r2SCAN on r2SCAN+rVV10 geometries run on clean a-InGaZnO4 slab, surface Zn atom (bonded to 3 O, and to Cl of the adsorbate; 1.7 Å below the adsorbate-free surface's top heavy atom) beside intact adsorbed HfCl4, coverage = 0.86/nm2 (remark: one small patch, and a learned potential made the glass) finished: Bader charge of Zn (ground state) = 1.25 e, Bader charge of Zn (with the core hole, counting its charge) = 1.83 e
r2SCAN on r2SCAN+rVV10 geometries run on bare (10-10) facet of hexagonal wurtzite ZnO, surface Zn atom (bonded to 3 O, and to N of the adsorbate; 0.1 Å above the adsorbate-free surface's top heavy atom; one of 2 alike) beside the adsorbed product of the step Hf(NEtMe)4 → Hf(NEtMe)3* + NEtMe*, coverage = 0.75/nm2 (remark: the product may have lower forms) finished: Bader charge of Zn (ground state) = 1.24 e, Bader charge of Zn (with the core hole, counting its charge) = 1.79 e